Computed values

* trigonal Mg2 Sb2 Sr1 (P-3m1), La$_\text{Sr}$, optimal growth conditions for forming the defect: r²SCAN+rVV10 with HSE06 band edges formation energy with the Fermi level at midgap -0.36 eV